Simulation summary

the reaction Mo(C2H5)Cl3* → Mo(C2H4)Cl3* + H* on Mo(110) / harmonic transition-state theory on r2SCAN+rVV10//rev-vdW-DF2 (remark: the same calculation in rev-vdW-DF2 missed its lab check on barriers) / log10 of the site-normalized backward rate constant in s⁻¹ at unit coverages, 300 °C: 0.6